Computed values

Sb<sub>2</sub>As<sub>2</sub>TeSe<sub>5</sub> [#8] by rVV10 (remark: doubtful: the gap is so narrow that the bands may be inverted) → mean electron effective mass 0.11 electron masses
Cu<sub>2</sub>ZrS<sub>3</sub> [#12] by HISS → calculated band gap 1.94 eV
NaInS2 [P-3m1] by HSE12 → calculated band gap 3.30 eV [experiment: NaInS2 (R-3m): band gap 2.3 eV]
Na<sub>2</sub>HgBr<sub>3</sub>Cl [#8] by DFT-HSE06 → lowest optical phonon at the zone centre (negative if imaginary) 10.41 cm⁻¹
zircon-type scandium orthovanadate by PET-OMAD-S (machine-learned potential) → shear modulus (Hill average) 43.63 GPa, Young's modulus (Hill average) 119.5 GPa, energy relative to the I41/a structure -24.33 meV/atom, Poisson's ratio (Hill average) 0.369, longitudinal speed of sound in a polycrystal 7.433 km/s, transverse speed of sound in a polycrystal 3.383 km/s
Mg<sub>2</sub>ScIn [#123] by rVV10 → density of states within about 0.2 eV of the Fermi level 0.601 states/eV per atom, mean Fermi velocity 5.347 10⁵ m/s
CoAuAgIn<sub>2</sub> [#156] by DFT-r2SCAN (remark: without LO-TO splitting) → highest zone-center phonon frequency 196 cm⁻¹
TaNiCu<sub>2</sub> [#123], at the lattice parameters of TaNiAl<sub>2</sub> by mBEEF → density of states within about 0.2 eV of the Fermi level 0.737 states/eV per atom, mean Fermi velocity 3.664 10⁵ m/s